Calculated properties

## ZnGaInO4 (P2/m), aluminum-on-gallium substitution complexed with a zinc antisite on the gallium site, Ga and Zn ordered in rows, charge 0, spin 1/2, about Cs symmetry, nucleus: In with 6 O at 2.15 to 2.23 Å, 4.42 Å from the atom with the most spin, mean of 2 alike
r2SCAN on HSE06 geometries results
remark: the sign means little, as η is near 1
¹¹⁵In nuclear quadrupole coupling constant: 145 MHz

## bixbyite In2O3, hydrogen interstitial complexed with a native oxygen interstitial, charge 0, spin 1/2, about C1 symmetry, nucleus: In with 6 O at 2.13 to 2.21 Å, 2.13 Å from the atom with the most spin
PBEsol on HSE06 geometries results
remark: this charge is never the stable one
¹¹⁵In nuclear quadrupole coupling constant: 215 MHz
Voronoi atomic spin population ρ: -0.005 electrons